## Ti at the Σ9 (221)[1-10] symmetric tilt grain boundary in fcc Ir, substituting for Ir, 1.13 solute atoms per nm²
LAK + Landauer transport results
remark: the same calculation in r2SCAN missed its lab check on pure metals' clean boundaries; may not be converged
added area-specific resistance vs. the undoped boundary: 0.076 fΩ m²
area-normalized resistance: 0.751 fΩ m²
mean electron reflection probability: 59.1 %
specific Landauer conductance (per unit area): 0.7873 ×10¹⁵ S/m²

## Mo impurity at the bcc W Σ5 (310)[001] symmetric tilt GB, on W sites, solute coverage 6.3 atoms/nm²
PBEsol + Landauer transport results
remark: the same calculation in r2SCAN missed its lab check on pure metals' clean boundaries; may not be converged
added area-specific resistance vs. the undoped boundary: -0.040 fΩ m²
area-normalized resistance: 0.986 fΩ m²
mean electron reflection probability: 48.4 %
specific Landauer conductance (per unit area): 0.4910 ×10¹⁵ S/m²

## Sn substituting for Ni at the Σ3 (111)[1-10] symmetric tilt grain boundary in CsCl-type NiAl, 3.52 solute atoms per nm²
r2SCAN + Landauer transport results
remark: this method missed its lab check on pure metals' clean boundaries; may not be converged
added area-specific resistance vs. the undoped boundary: 0.419 fΩ m²
area-normalized resistance: 1.12 fΩ m²
mean electron reflection probability: 54.7 %
specific Landauer conductance (per unit area): 0.4894 ×10¹⁵ S/m²

## S at the Σ9 symmetric tilt GB in fcc Rh with boundary plane (114) and tilt axis [1-10], on Rh sites, solute coverage 3.26 atoms/nm²
r2SCAN + Landauer transport results
remark: this method missed its lab check on pure metals' clean boundaries; the solute changed the boundary's structure; may not be converged
added area-specific resistance vs. the undoped boundary: 0.133 fΩ m²
area-normalized resistance: 0.542 fΩ m²
mean electron reflection probability: 56.2 %
specific Landauer conductance (per unit area): 1.037 ×10¹⁵ S/m²